Compound  Method  Reactant Cr-N distance to the leaving group [Å]  Total Mayer-Wiberg bond order to the leaving ligand  k_rel (relaxed force constant) of the bond undergoing dissociation [N/m]  Σq_Bader over the atoms of the leaving ligand, reactant state [e]  Vertical electronic dissociation energy (unrelaxed fragments) [kJ/mol]
gas-phase reaction Cr(CO)5(N2) → Cr(CO)5 + N2  PBE0-D3(BJ)  1.973  0.44  149  -0.15  103